We ran r2SCAN on the potassium iron aluminum telluride KFe2Al3Te2 [P2/c] and found that its volume is 22.1 Å³/atom.
When Ti3C2O2 [R-3m] is calculated with r2SCAN, the density is 4.37 g/cm³, the cohesive energy is 6.87 eV/atom and the states at Fermi level is 0.105 per eV per atom.
We ran r2SCAN on intermetallic Y4Tc6RuRh [P-3m1] and found that its density is 8.76 g/cm³, its energy above competing phases is 1 meV/atom, its cohesive energy is 5.79 eV/atom and its states at Fermi level is 0.69 per eV per atom.
We ran r2SCAN on the actinium tantalum oxide AcTaO4 [P21/c] and found that its shear modulus is 52 GPa and its Young's modulus is 137 GPa.